- Co2 Cu1 Ni1 (Cmmm): PBEsol theoretical density 9.386 g cm⁻³, average nearest-neighbor distance 2.427 angstrom, lattice parameter a 4.857 angstrom, b-axis lattice constant 7.207 angstrom, cell length c 2.427 angstrom, Cu-site bond length averaged over the 12 nearest neighbours 2.468 angstrom